compound & case & method & remark & distance from the projectile to the nearest atom at 115 fs [angstrom] & distance from the projectile to the nearest atom at 156.8 fs [angstrom] & distance from the projectile to the nearest atom at 198.7 fs [angstrom] \\
\hline
freestanding monolayer h-BN & one impact of a neutral 5 eV F atom, normal incidence, on a line 0.71 Å from B and 0.73 Å from N, both at the top, slab at 0 K, depth measured down from the highest host atom, negative above it & r²SCAN molecular dynamics & one trajectory, not a mean & 1.31 & 1.70 & 1.62 \\